We ran transition-state theory on rev-vdW-DF2//r²SCAN+rVV10 on the reaction O-H* + GeCl4 → O-GeCl3* + HCl on amorphous HfO2 with 6.7 OH/nm² (surface cell area 1.19 nm², p = 10 Pa) (remark: not checked against measurements; one patch of a glass that a learned potential made) and found that its Ea for desorption of the gaseous product (Arrhenius, 250 °C) is 0.22 eV and its log10[k_des(product) (s⁻¹)] at 250 °C is 12.4.